r2SCAN+rVV10 run on vacancy-ordered double perovskite Rb2PdBr6 in Fm-3m, (111) surface, ending in RbBr3 over Pd, from the bulk band edges finished: electron affinity = 5.75 eV
HSE06 hybrid DFT run on (100)-oriented monoclinic Th(C2O4)2·2H2O surface in No. 15, terminated by H over H, a half layer of O and O, from the bulk band edges finished: electron affinity = 2.45 eV
r2SCAN meta-GGA run on Ba3Ga2ZrO8 in P-3m1, (11-22) surface, ending in Ga over BaO, from the bulk band edges finished: electron affinity = 0.32 eV
r2SCAN+rVV10 run on (20-1)-oriented monoclinic CaSb2F8 surface in No. 12, terminated by F over F and 2 F, from the bulk band edges finished: electron affinity = 3.04 eV
r2SCAN meta-GGA run on Na2CuAs in Cmcm, (100) surface, ending in Na over CuAs, from the bulk band edges finished: electron affinity = 1.53 eV
r2SCAN meta-GGA run on (01-1)-oriented triclinic ZnP4O11 surface in No. 2, terminated by O (out of 3 O) over 2 O (out of 3 O) and O, from the bulk band edges finished: electron affinity = 3.90 eV
HSE06 hybrid DFT run on (10-10)-oriented trigonal ZnMgSe2 surface in No. 156, terminated by ZnSe over MgSe, from the bulk band edges finished: electron affinity = 4.08 eV
r2SCAN meta-GGA run on Sr4PtO6 in R-3c, (11-20) surface, ending in 2 Sr over 2 O, from the bulk band edges finished: electron affinity = 0.64 eV
HSE06 hybrid DFT run on (001)-oriented orthorhombic PdEu2H4 surface in No. 62, terminated by Eu over 2 H, from the bulk band edges finished: electron affinity = 0.92 eV
HSE06 hybrid DFT run on In7Cr9S24 in Cm, (010) surface, ending in In over 2 S, InCr2S4, 2 S, Cr and CrS, from the bulk band edges finished: electron affinity = 4.64 eV
r2SCAN meta-GGA run on (110)-oriented monoclinic SrSiN2 surface in No. 14, terminated by N over Si, N and Sr, from the bulk band edges finished: electron affinity = 0.96 eV
r2SCAN meta-GGA run on (11-20)-oriented hexagonal GaYO3 surface in No. 185, terminated by O over Ga3O5, from the bulk band edges finished: electron affinity = 2.74 eV
HSE06 hybrid DFT run on Ba2SnS3F2 in Pnma, (111) surface, ending in half a plane of S over half a plane of S, half a plane of Sn, half a plane of S and Sn, from the bulk band edges finished: electron affinity = 3.16 eV
r2SCAN meta-GGA run on (001)-oriented tetragonal SnZn2GeAs4 surface in No. 82, terminated by a half layer of As over ZnSn, from the bulk band edges finished: electron affinity = 4.56 eV
HSE06 hybrid DFT run on (100)-oriented orthorhombic Mg4Te3S surface in No. 31, terminated by Mg over 2 Te, from the bulk band edges finished: electron affinity = 3.19 eV
r2SCAN+rVV10 run on (001)-oriented tetragonal Bi3Ba5O surface in No. 140, terminated by 1.5 Ba (out of 2 Ba) over BiO, from the bulk band edges finished: electron affinity = 2.25 eV
r2SCAN+U run on CaWF5 in C2/c, (11-2) surface, ending in 2 F over F, from the bulk band edges finished: electron affinity = 2.34 eV
HSE06 hybrid DFT run on (100)-oriented cubic Mo4GaTe4Se4 surface in No. 216, terminated by Te2Se2 over 2 Mo, from the bulk band edges finished: electron affinity = 4.59 eV
r2SCAN meta-GGA run on (010)-oriented orthorhombic SnScAuSeS2 surface in No. 63, terminated by Sn over Au, from the bulk band edges finished: electron affinity = 4.13 eV
HSE06 hybrid DFT run on ZnPdF5 in C2/c, (11-1) surface, ending in Zn over 2 F, from the bulk band edges finished: electron affinity = 6.49 eV
HSE06 hybrid DFT run on Sr4AlNbO8 in P21/c, (001) surface, ending in Sr over O, from the bulk band edges finished: electron affinity = -0.43 eV
r2SCAN+rVV10 run on Ag3InAl2Se6 in I-4, (105) surface, ending in Ag over Se and Ag, from the bulk band edges finished: electron affinity = 4.56 eV
HSE06 hybrid DFT run on (110)-oriented cubic TaAg3Te4 surface in No. 215, terminated by a half layer of Ag2Te2 over AgTaTe2, from the bulk band edges finished: electron affinity = 2.88 eV
HSE06 hybrid DFT run on (100)-oriented monoclinic Sn2GeF8 surface in No. 12, terminated by Sn over 3 F, from the bulk band edges finished: electron affinity = 2.23 eV
HSE06 hybrid DFT run on (11-22)-oriented hexagonal Sc2H3P3O9 surface in No. 176, terminated by H (out of H2O2) over O, O (out of PO), HO (out of HPO), Sc2PO, O, P (out of HPO), P (out of PO), HO2 (out of H2O2) and 2 O, from the bulk band edges finished: electron affinity = 1.38 eV
r2SCAN+rVV10 run on (100)-oriented tetragonal ZnHgTe2 surface in No. 115, terminated by HgTe over ZnTe, from the bulk band edges finished: electron affinity = 4.65 eV
r2SCAN meta-GGA run on (110)-oriented pyroxene ZnCaGe2O6 surface, terminated by GeO2 over O, from the bulk band edges finished: electron affinity = 4.78 eV
r2SCAN meta-GGA run on (010)-oriented orthorhombic Ba5Si2N6 surface in No. 19, terminated by Ba over Ba, N and N, from the bulk band edges (remark: The ionisation energy lies outside the usual range, so it may be wrong) finished: electron affinity = -0.35 eV
r2SCAN meta-GGA run on (01-12)-oriented trigonal Fe3LaBa2O9 surface in No. 164, terminated by a half layer of O over LaFeO, from the bulk band edges finished: electron affinity = 4.55 eV
r2SCAN+U run on (21-34)-oriented rhombohedral MoLa3O6 surface in No. 148, terminated by LaO over LaO and O, from the bulk band edges finished: electron affinity = 0.32 eV
r2SCAN+rVV10 run on (001)-oriented tetragonal Cd4TeSe2S surface in No. 121, terminated by a half layer of Cd over TeS, from the bulk band edges finished: electron affinity = 4.46 eV
r2SCAN meta-GGA run on (001)-oriented monoclinic SrP2O6 surface in No. 14, terminated by Sr over O, from the bulk band edges finished: electron affinity = -0.58 eV